Computed values

1. HfSSe (C2/m), +1.2% shear, axes [010] and [100]: rev-vdW-DF2 hole eff. mass (directional harmonic avg.) 0.265 m₀, energy difference ΔE with respect to the unstrained lattice 0.180 meV per atom, stress in shear 0.200 GPa
2. MgCoO2 (Pmc21): PBE (remark: not the ground state) magnetic moment 0.75 μ_B/atom
3. GeN8Si5 (Pm), -3% equibiaxial strain in (001): PBEsol energy difference ΔE with respect to the unstrained lattice 28.05 meV per atom, half-trace of the in-plane stress tensor (compression negative) -14.16 GPa
4. AlAsNP (P3m1): rev-vdW-DF2 (remark: doubtful) hole eff. mass (directional harmonic avg.) 0.261 m₀
5. YSc2N3 (Immm), +0.5% uniaxial strain along [100]: PBEsol a-axis length 3.263 angstrom, unit-cell parameter b 4.621 angstrom, c-axis lattice parameter 9.757 angstrom, crystal density 4.986 g cm⁻³, nearest-neighbor distance averaged over all atoms 2.257 angstrom, minimum first-shell coordination distance d_min of Sc 2.230 angstrom
6. MnFePtNi intermetallic (Pmmm), +3% equibiaxial strain in (010): PBE (remark: not the ground state) magnetic moment 1.43 μ_B/atom
7. 3R-molybdenum disulfide, +1.5% equibiaxial strain in (0001): GFN1-xTB (tight binding) (remark: doubtful: it relaxed to a cell whose proportions differ from the given one's by over 8%) energy difference ΔE with respect to the unstrained lattice 4.668 meV per atom, half-trace of the in-plane stress tensor (compression negative) 2.730 GPa
8. potassium sodium chromium oxide K3NaCr2O8 (P-3m1): HSE06 calculated bandgap energy 4.40 eV
9. RuRhNiAl3 intermetallic (P4mm): PET-OMat-S (machine-learned potential) lowest zone-center optical phonon frequency (negative if imaginary) 116.3 cm^-1
10. S7SeW4 (Cm), -3.6% equibiaxial strain in (100): PBE+D3(BJ) a-axis length 25.33 angstrom, unit-cell parameter b 3.054 angstrom, c-axis lattice parameter 5.287 angstrom, crystal density 8.627 g cm⁻³, nearest-neighbor distance averaged over all atoms 2.397 angstrom, minimum first-shell coordination distance d_min of W 2.383 angstrom
11. BiI3 (P-3), +1.2% biaxial strain in the (0001) plane: PBE+D3(BJ) m_e* 0.55 m₀
12. hcp technetium, P = 20 GPa: SCAN density of states within about 0.2 eV of the Fermi energy 0.885 states/eV per atom, ⟨v_F⟩ 5.888 10⁵ m/s
13. vacancy-ordered double perovskite cesium hexachlorostannate (Fm-3m), -1% equibiaxial strain in (110): PET-OMAD-S (machine-learned potential) energy difference ΔE with respect to the unstrained lattice 0.462 meV per atom, half-trace of the in-plane stress tensor (compression negative) -0.247 GPa
14. hafnium titanium silicide HfTi3Si4 (Pm), -2% equibiaxial strain in (001): SevenNet-0 (machine-learned potential) volume per atom 15.3 Å^3/atom
15. magnesium zinc oxide MgZn2O3 (P3m1): PBEsol m_e* 0.20 m₀
16. CaFeO6PbTa (F-43m): MACE-MPA-0 (machine-learned potential) (remark: without LO-TO splitting) maximum zone-center phonon frequency (no LO-TO splitting) 736 cm^-1